According to r2SCAN+rVV10, platinum gold fluoride (PtAu₂F₈) in P-1, No. 2 (at a temperature of 300 K) has a median speed (heat carriers along the best direction) of 1.4 km/s and a median lifetime (heat carriers along the best direction) of 6.3 ps.